First-principles data

Task: estimate the r2SCAN result for ilmenite nickel titanate in R-3.
Answer: shear modulus 91.5 GPa and E-modulus 239 GPa

Task: estimate the r2SCAN result for HfPtSi in Pnma.
Answer: shear modulus 110 GPa and E-modulus 281 GPa

Q: What does PBE give for LaNi2Al3 in Cmcm?
A: The shear modulus is 54.7 GPa and the E-modulus is 138 GPa.

Task: estimate the r2SCAN result for Cr3MnZnB5 in Cmcm.
Answer: shear modulus 156 GPa and E-modulus 371 GPa

Q: What does r2SCAN give for cubic perovskite cesium cadmium bromide in Pm-3m?
A: The shear modulus is 14 GPa and the E-modulus is 37 GPa.
Measurements on CsCdBr3 (hexagonal, P63/mmc) find a shear modulus of 4.5 GPa (G44 = G55 component).

Q: What does r²SCAN+U give for Al3VO6 in C2?
A: The shear modulus is 144 GPa and the E-modulus is 362 GPa.

Q: What does r2SCAN give for NiHg2 in P4/mmm?
A: The shear modulus is 33 GPa and the E-modulus is 88 GPa.

Q: What does r2SCAN give for YPaW2N6 in Imm2?
A: The shear modulus is 108.3 GPa and the E-modulus is 286 GPa.